Mo(110)(2×1)-O at half-monolayer coverage, threefold-hollow sites, one impact of a neutral 50 eV Ar atom, incidence at 75° to the normal, projectile path 1.74 Å from O raised 1.1 Å above the top and 1.92 Å from O raised 1.1 Å above the top, 0 K slab, depths from the highest atom of the host, negative above it / r2SCAN molecular dynamics (remark: one trajectory, not a mean) / E_kin of the slab at 26 fs: 0.01 eV / E_kin of the slab at 30.2 fs: 0.01 eV / E_kin of the slab at 55.9 fs: 0.75 eV / E_kin of the slab at 75.1 fs: 3.92 eV / E_kin of the slab at 97 fs: 5.38 eV / E_kin of the slab at 125.5 fs: 4.89 eV
β-Si₃N₄(0001) (clean, reconstructed surface), one impact of a neutral 25 eV N atom, incident at 90° to the surface plane, undeflected path 1.78 Å from N and 0.46 Å from Si, respectively 0.8 and 1.9 Å beneath the highest host atom, depth positive below that atom, target temperature 0 K / r2SCAN molecular dynamics (remark: one trajectory, not a mean) / E_kin of the slab at 0.5 fs: 0.00 eV / E_kin of the slab at 3.9 fs: 0.00 eV / E_kin of the slab at 7.3 fs: 0.01 eV / E_kin of the slab at 10.7 fs: 0.05 eV / E_kin of the slab at 14.8 fs: 1.86 eV / E_kin of the slab at 15.3 fs: 3.45 eV
Si(100)-(2×1) surface with all dimers doubly occupied by H (one per dimer atom), one impact of a neutral 50 eV Ar atom, incident at 55° from the normal, on a line that passes 1.07 Å from H 1.4 Å above the top and 1.85 Å from Si at the top, slab at 0 K, depths below the host's highest atom, negative above it / r2SCAN molecular dynamics (remark: one trajectory, not a mean) / E_kin of the slab at 27.7 fs: 1.31 eV / E_kin of the slab at 32.4 fs: 2.55 eV / E_kin of the slab at 41 fs: 12.06 eV / E_kin of the slab at 53.2 fs: 28.54 eV / E_kin of the slab at 96.1 fs: 19.56 eV / E_kin of the slab at 134.6 fs: 13.44 eV
adsorbate-free Si₀.₅Ge₀.₅(100) with p(2×2) dimer buckling, one impact of a neutral 50 eV Ar atom, incident at 55° from the normal, on a line that passes 0.66 Å from Si 3.0 Å below the top and 1.91 Å from Si 1.8 Å below the top, slab at 0 K, depths below the host's highest atom, negative above it / r2SCAN molecular dynamics (remark: one trajectory, not a mean) / E_kin of the slab at 218.3 fs: 11.26 eV / E_kin of the slab at 596.3 fs: 8.46 eV
fluorinated m-HfO₂(1̄11) (18.3 F/nm²), one impact of a neutral 50 eV Ar atom, incidence normal to the surface, impact site 0.1 Å from the uppermost Hf atom, passing 0.54 Å from F sitting 1.8 Å above the top and 0.10 Å from Hf sitting at the top, target at 0 K, depths relative to the host's topmost atom, positive down / r2SCAN molecular dynamics (remark: the total energy wasn't well conserved; one trajectory, not a mean) / E_kin of the slab at 192.4 fs: 9.70 eV / E_kin of the slab at 528 fs: 6.20 eV